First-principles data

Formula & Symmetry & Functional & Remark & Formation energy per atom [eV/atom] \\
\hline
lutetium nickel oxide LuNi$_2$O$_4$ & #12 & PBE+U & - & -2.1 \\
intermetallic TaMoPt$_2$ & #25 & MACE-MPA-0 (machine-learned potential) & - & -0.5 \\
Bi2Sb2Se3Te3 & Cm & PBE+D3(BJ) & - & -0.2 \\
In3Ga2AlN6 & Cm & SevenNet-l3i5+D3(BJ) (machine-learned potential) & - & -0.4 \\
ordered CuGa$_{0.5}$Al$_{0.5}$O$_2$ & #10 & DFT (PBE) & - & -1.7 \\
RuCo2Ni3Si3 & Amm2 & DFT (PBE) & doubtful: it includes the strain energy of another functional's geometry & -0.4 \\
ordered CdSe$_{0.5}$Te$_{0.5}$ & #5 & PET-OMAD-S (machine-learned potential) & - & -0.5 \\
CuGeSSe & #31 & RPBE & doubtful: it includes the strain energy of another functional's geometry & -0.1 \\